DFT results

α-cristobalite SiO2(101) terminated by 4.9 non-geminal single silanol groups per nm², reaction O-Hf(OMe)3* → O-HfH(OMe)2* + H2C=O (β-hydride elimination; following O-H* + Hf(OMe)4 → O-Hf(OMe)3* + MeOH; the grafted Hf is bonded to one O and one OH of the surface), surface supercell of 1.63 nm²
functional: HSE06-D3(BJ)//r2SCAN+rVV10
remark: not checked against measurements
reaction energy with products at infinite separation: 3.07 eV
reaction energy to the adsorbed products, before desorption: 2.43 eV
desorption energy of the gaseous product: 0.63 eV